Simulation summary

The (101̄0) surface of trigonal Mg2 Mn1 Pd3 [P3̄m1] (3.8 Å film) was studied in PBEsol (remark: not the ground state; doubtful), where its near-Fermi-level density of states (DOS, window half-width ≈ 0.2 eV) equals 0.423 states/eV per atom.
Within PBEsol, tetragonal Mo2 Nb1 Ta3 [P4/mmm] is found to have a near-Fermi-level density of states (DOS, window half-width ≈ 0.2 eV) of 0.935 states/eV per atom, a G_VRH of 67.91 GPa, a Hill-averaged Young's modulus of 185.2 GPa, a C11 of 349.9 GPa, a C12 of 166.6 GPa and a C13 of 166.9 GPa.
Within r²SCAN+SOC, the (101̄1) surface of rhombohedral Mg3 Zr2 [R3̄m] (11.0 Å film) (remark: doubtful: it includes the strain energy of another functional's geometry) is found to have a surface formation energy of 1.2 J/m2.
Within r2SCAN, monoclinic As1 Nb1 P1 Ta1 [Cm] is found to have a formation enthalpy of -0.9 eV atom⁻¹.
Within r2SCAN, monoclinic B4 Nb1 [C2/m] is found to have a bulk modulus K of 250 GPa.
The (112̄0) surface of rhombohedral Ag1 Mg1 Sc4 Zn2 [R3̄m] (4.8 Å film) was studied in r2SCAN, where its near-Fermi-level density of states (DOS, window half-width ≈ 0.2 eV) equals 1.229 states/eV per atom.
Within PBEsol, a substitutional Bi impurity at the Sn site in cubic Ba2 O6 Sn1 Zr1 [Fm3̄m] (1 in 4) (remark: doubtful) is found to have a total magnetic moment per cell of 0.407 μ_B and a highest spin moment of any atom of 0.073 μ_B.
Within PET-OMat-S (machine-learned potential), neutral antisite Al on the Ru sublattice in trigonal Al1 Co1 Rh1 Ru1 [P3m1] (36-atom cell, from the pure elements) is found to have a ΔE_f of -0.7 eV.
Ca4PbTe5 [I4/mmm] was studied in PBEsol, where its lowest zone-center optical phonon frequency (negative if imaginary) equals 26.95 cm-1.
Within vdW-DF-C09, the (0 1 0) surface of monoclinic Ba1 Co1 O5 Ta1 [C2/c] (9.5 Å film) is found to have a total magnetic moment per atom of 0.5 μB per atom.
Neutral antisite Bi on the Ag sublattice in orthorhombic Ag1 Bi1 Br2 S1 [Cmcm] (30-atom cell) was studied in rVV10 (remark: doubtful), where its total magnetic moment per cell equals 0.437 μ_B and its highest spin moment of any atom equals 0.124 μ_B.
The (100) surface of RbAuSeS2 [C2/c] (12.1 Å film) was studied in PBEsol, where its calculated direct band gap equals 1.367 eV.